Pt$_2$MnSi (Cmcm, #63)
functional: r2SCAN
K$_0$: 185 GPa